Mg2 S2 Sb1 [P6$_3$/mmc, No. 194] was studied in r²SCAN+D3(BJ), where its formation energy equals -0.67 eV per atom.
Within DFT (PBEsol), α-quartz BeF2 [P3121] is found to have a formation energy of -3.26 eV per atom. Experimentally, it has a formation enthalpy of -1026.8 kJ/mol (quartz type, 298 K).
rock-salt cadmium(II) telluride [Fm-3m, No. 225] was studied in DFT-LDA, where its formation energy equals -0.26 eV per atom. Experimentally, CdTe (F-43m) has a formation enthalpy of -102 kJ/mol (298 K).
As3 Bi1 Ga4 [P-4m2, No. 115] was studied in SevenNet-l3i5 (machine-learned potential), where its formation energy equals -0.22 eV per atom.
Within DFT (r2SCAN), LaYSc8Ga2N12 [C2/m] is found to have a formation energy of -1.60 eV per atom.
Within DFT (PBE), C5 Si4 Ti1 [I-4m2, No. 119] is found to have a formation energy of -0.18 eV per atom.
Within PET-OMat-S (machine-learned potential), Si1 Ta1 [I-4m2, No. 119] is found to have a formation energy of 0.14 eV per atom.
As1 B1 In1 N1 [P3m1, No. 156] was studied in MACE-MPA-0 (machine-learned potential), where its formation energy equals -0.04 eV per atom.
Within DFT-LDA, ordered RbCl$_{0.8}$I$_{0.2}$ [P4/mmm, No. 123] (remark: doubtful: it includes the strain energy of another functional's geometry) is found to have a formation energy of -1.90 eV per atom.
Within DFT (r2SCAN), Ge6 Se7 Sn2 Te1 [Pm, No. 6] is found to have a formation energy of -0.21 eV per atom.
Al3 Ni1 Pt1 [P3m1, No. 156] was studied in DFT (PBEsol), where its formation energy equals -0.78 eV per atom.
LaGeNO2 [I212121] was studied in SCAN (remark: doubtful: it includes the strain energy of another functional's geometry), where its formation energy equals -2.07 eV per atom.
Within DFT (PBE), Mo2Ni6P3 [Pmmn] is found to have a formation energy of -0.48 eV per atom.
Within DFT (PBE), B1 Ni5 [I4/mmm, No. 139] is found to have a formation energy of 0.05 eV per atom.
Within DFT (PBE), In1 Sm1 Sr2 [Fm-3m, No. 225] is found to have a formation energy of -0.09 eV per atom.
Al1 N6 Sc5 [P-3m1, No. 164] was studied in WC (remark: doubtful: it includes the strain energy of another functional's geometry), where its formation energy equals -1.95 eV per atom.
Within DFT (PBE), Au1 Na1 O4 Sc2 [C2/m, No. 12] is found to have a formation energy of -2.50 eV per atom.
Ca4 Mn6 O16 W1 [Fmm2, No. 42] was studied in PBE+U, where its formation energy equals -2.35 eV per atom.
Within PET-OMat-S (machine-learned potential), Co2AgPd2Si5 [P4mm] is found to have a formation energy of -0.16 eV per atom.
Within MACE-MPA-0 (machine-learned potential), B4 Co2 Fe1 Ni1 [Pm, No. 6] is found to have a formation energy of -0.32 eV per atom.
Within DFT-LDA, Ag2ClF [P4/mmm] is found to have a formation energy of -0.70 eV per atom.
Within DFT (PBEsol), Hf1 Si2 Ta1 [R-3m, No. 166] is found to have a formation energy of -0.36 eV per atom.
CuAu-I-type GaAs$_{0.5}$Sb$_{0.5}$ was studied in DFT (PBE), where its formation energy equals -0.23 eV per atom.
Within DFT (r2SCAN), Ga1 O7 Sc1 Si2 [C2, No. 5] is found to have a formation energy of -2.99 eV per atom.